We ran ωB97M-V//ωB97X-D3(BJ) on gaseous B(NMe3) (name: (trimethylamine)boron) and found that its B(2p) character of the hole left by vertical ionisation is 90 %, its residual weight of the vertically ionized orbital after projecting out the occupied free-atom shells is 5 % and its r_rms (ionized orbital, vertical ionization) is 1.6 Å.

When gaseous BH(OMe) (name: hydrido(methoxo)boron) is calculated with ωB97M-V//ωB97X-D3(BJ), the B(2p) character of the hole left by vertical ionisation is 52 %, the B(2s) character of the hole left by vertical ionisation is 22 %, the O(2p) character of the hole left by vertical ionisation is 10 %, the H(1s) character of the hole left by vertical ionisation is 6 %, the residual weight of the vertically ionized orbital after projecting out the occupied free-atom shells is 9 % and the r_rms (ionized orbital, vertical ionization) is 1.4 Å.

When gaseous BMe2(NMe3) (name: dimethyl(trimethylamine)boron) is calculated with ωB97M-V//ωB97X-D3(BJ), the B(2p) character of the hole left by vertical ionisation is 64 %, the H(1s) character of the hole left by vertical ionisation is 15 %, the B(2s) character of the hole left by vertical ionisation is 8 %, the residual weight of the vertically ionized orbital after projecting out the occupied free-atom shells is 8 % and the r_rms (ionized orbital, vertical ionization) is 1.8 Å.

When gaseous BH(OtBu) (name: (tert-butoxo)hydridoboron) is calculated with ωB97M-V//ωB97X-D3(BJ), the B(2p) character of the hole left by vertical ionisation is 49 %, the B(2s) character of the hole left by vertical ionisation is 21 %, the O(2p) character of the hole left by vertical ionisation is 10 %, the H(1s) character of the hole left by vertical ionisation is 6 %, the residual weight of the vertically ionized orbital after projecting out the occupied free-atom shells is 9 % and the r_rms (ionized orbital, vertical ionization) is 1.5 Å.

When gaseous BHCl (name: chlorohydridoboron) is calculated with ωB97M-V//ωB97X-D3(BJ), the B(2p) character of the hole left by vertical ionisation is 49 %, the B(2s) character of the hole left by vertical ionisation is 20 %, the Cl(3p) character of the hole left by vertical ionisation is 17 %, the H(1s) character of the hole left by vertical ionisation is 4 %, the residual weight of the vertically ionized orbital after projecting out the occupied free-atom shells is 10 % and the r_rms (ionized orbital, vertical ionization) is 1.5 Å.

We ran ωB97M-V//ωB97X-D3(BJ) on gaseous BMeI (name: iodo(methyl)boron) and found that its B(2p) character of the hole left by vertical ionisation is 44 %, its I(5p) character of the hole left by vertical ionisation is 20 %, its B(2s) character of the hole left by vertical ionisation is 18 %, its H(1s) character of the hole left by vertical ionisation is 5 %, its residual weight of the vertically ionized orbital after projecting out the occupied free-atom shells is 8 % and its r_rms (ionized orbital, vertical ionization) is 1.8 Å.

When gaseous B(NMe2)2 (name: bis(dimethylamido)boron) is calculated with ωB97M-V//ωB97X-D3(BJ), the B(2p) character of the hole left by vertical ionisation is 47 %, the B(2s) character of the hole left by vertical ionisation is 21 %, the N(2p) character of the hole left by vertical ionisation is 14 %, the C(2p) character of the hole left by vertical ionisation is 6 %, the residual weight of the vertically ionized orbital after projecting out the occupied free-atom shells is 5 % and the r_rms (ionized orbital, vertical ionization) is 1.6 Å.

When gaseous BCl(NEt2) (name: chloro(diethylamido)boron) is calculated with ωB97M-V//ωB97X-D3(BJ), the B(2p) character of the hole left by vertical ionisation is 44 %, the B(2s) character of the hole left by vertical ionisation is 26 %, the Cl(3p) character of the hole left by vertical ionisation is 15 %, the residual weight of the vertically ionized orbital after projecting out the occupied free-atom shells is 7 % and the r_rms (ionized orbital, vertical ionization) is 1.6 Å.